Simulation summary

Q: What does HISS give for a Si vacancy near the interface of pseudomorphic Ge on Si(001) (4.8 Å into the Si from interface 1, at a site bonded to 4 Si) (remark: one site in one model; shallow levels aren't counted)?
A: The most stable defect charge state with the Fermi energy at the top of the germanium valence band is -1 e and the charge state of lowest formation energy at the Ge conduction band minimum is -2 e.

Q: What does r2SCAN give for O_i in the interfacial region of HfO₂ on Ge(001) (1.1 Å into the Ge from interface 1, the upper (001) face of Ge against HfO2, bonded to 2 Ge at charge +2, bonded to 1 Ge + 1 Hf at charge -2) (remark: one site in one model; shallow levels aren't counted; includes a wider rearrangement of the stack)?
A: The most stable defect charge state with the Fermi energy at the top of the germanium valence band is 2 e and the charge state of lowest formation energy at the Ge conduction band minimum is 0.00 e.